With hybrid DFT (HSE06), we obtain for Ca$_2$CdO$_3$ (Immm, no. 71) a density of 4.899 g/cm³, a mean distance to the nearest neighbour of 2.381 Å, a lattice constant a of 3.386 Å, a lattice constant b of 4.781 Å, a lattice constant c of 10.08 Å and a mean distance from the Ca site to its 6 nearest neighbours of 2.384 Å.
Calculations on Mo$_2$CuGa (Pmmm, no. 47) with DFT (r2SCAN) yield a density of 9.426 g/cm³, a mean distance to the nearest neighbour of 2.607 Å, a lattice constant a of 2.659 Å, a lattice constant b of 4.123 Å, a lattice constant c of 5.226 Å and a mean distance from the Mo site to its 12 nearest neighbours of 2.731 Å.
Calculations on Sr2PtSe (R-3m) with DFT (r2SCAN) (remark: doubtful: two programs disagree under PBEsol) yield a density of 6.225 g/cm³, a mean distance to the nearest neighbour of 3.100 Å and a lattice constant c of 21.66 Å.
Calculations on Rb$_2$Li$_2$OBr$_2$ (I4/mmm, no. 139) with hybrid DFT (HSE06) yield a density of 3.477 g/cm³, a mean distance to the nearest neighbour of 2.606 Å, a lattice constant a of 4.477 Å, a lattice constant c of 17.19 Å and a mean distance from the Li site to its 2 nearest neighbours of 2.238 Å.
Calculations on Ru2Cu3 (I4/mmm) with DFT (r2SCAN) yield a density of 10.46 g/cm³, a mean distance to the nearest neighbour of 2.535 Å, a lattice constant a of 2.535 Å, a lattice constant c of 19.40 Å and a mean distance from the Cu site to its 14 nearest neighbours of 2.738 Å.
With hybrid DFT (HSE06), we obtain for Cd$_4$MgS$_5$ (I$\bar{4}$m2, no. 119) a density of 4.230 g/cm³, a mean distance to the nearest neighbour of 2.521 Å, a lattice constant a of 4.134 Å, a lattice constant c of 29.14 Å and a mean distance from the Mg site to its 4 nearest neighbours of 2.462 Å.
Calculations on Na$_4$AuHCl$_2$ (P2/m, no. 10) with hybrid DFT (HSE06) yield a density of 3.308 g/cm³, a mean distance to the nearest neighbour of 2.784 Å, a lattice constant a of 6.958 Å, a lattice constant b of 3.950 Å, a lattice constant c of 6.966 Å and a β of the conventional cell of 108.9 °.
Calculations on CdRhNiIn (F$\bar{4}$3m, no. 216) with DFT (r2SCAN) yield a density of 10.29 g/cm³, a mean distance to the nearest neighbour of 2.731 Å, a lattice constant a of 6.308 Å and a mean distance from the Cd site to its 8 nearest neighbours of 2.731 Å.
Calculations on CuAgCdSnSe$_4$ (I$\bar{4}$, no. 82) with DFT (r2SCAN) yield a density of 5.692 g/cm³, a mean distance to the nearest neighbour of 2.492 Å, a lattice constant a of 5.984 Å, a lattice constant c of 11.71 Å and a mean distance from the Cd site to its 4 nearest neighbours of 2.677 Å.
Calculations on LaCuSe2 (C2/m) with DFT (r2SCAN) yield a density of 5.764 g/cm³, a mean distance to the nearest neighbour of 2.603 Å, a lattice constant a of 14.85 Å, a lattice constant b of 4.237 Å, a lattice constant c of 7.670 Å and a β of the conventional cell of 120.6 °. In experiments on LaCuSe2 (monoclinic, P21/c), the density is 6.65 g/cm³ (X-ray).
With DFT (r2SCAN), we obtain for In$_6$P$_3$As$_2$Sb (P3m1, no. 156) a density of 5.177 g/cm³, a mean distance to the nearest neighbour of 2.604 Å, a lattice constant a of 4.287 Å, a lattice constant c of 21.23 Å and a mean distance from the In site to its 4 nearest neighbours of 2.637 Å.
Calculations on Ge2BiGaTe5 (Cm) with DFT (r2SCAN) yield a density of 6.114 g/cm³, a mean distance to the nearest neighbour of 2.733 Å, a lattice constant a of 13.64 Å, a lattice constant b of 6.085 Å, a lattice constant c of 9.490 Å and a β of the conventional cell of 132.9 °.